[PET-OMat-S+D3(BJ) (machine-learned potential)] BiSbSeTe2 (R3m): lowest optical phonon at the zone centre (negative if imaginary) = 20.29 cm⁻¹
[r2SCAN+rVV10+SOC] intermetallic ScCu9In2 (C2/m): density of states within about 0.4 eV of the Fermi level = 0.461 states/eV per atom
[r2SCAN meta-GGA] LaRhNiSnSb (Cmme), In_Sb, substituted fraction x = 1/6: substitution energy = 0.98 eV
[r2SCAN-L] Zn4Se2STe (I-42m): volume = 23.3 Å³ per atom
[optB88-vdW] Hf2TaS4Se2 (P3m1), neutral Ta_Hf (next to 6 S), periodic cell with 36 atoms: density of states within about 0.4 eV of the Fermi level = 0.340 states/eV per atom
[AM05] K2TeBr4 (I4/mmm) (remark: doubtful): hole mass (harmonic mean over directions) = 6.101 m_e
[r2SCAN meta-GGA] intermetallic HfAuAl (P31m): density of states within about 0.4 eV of the Fermi level = 0.421 states/eV per atom
[PET-OMAD-S (machine-learned potential)] A15 Nb3Sn (Pm-3n), As_Nb, substituted fraction x = 1/24: substitution energy = 0.28 eV